First-principles data

At the HSE06 with r2SCAN's spin-orbit shift level, a GaS/SnS van der Waals heterostructure shows a calculated band gap E_g of the bottom layer of 2.13 eV and a calculated band gap E_g of the top layer of 3.30 eV.